Simulation summary

According to r²SCAN, a suspended (110)-oriented film, 1.2 nm in thickness, of TiN (titanium mononitride) (Fm3̄m, No. 225) (8 monolayers) (remark: this method missed its lab check on elements' work functions) has a WF of 3.04 eV.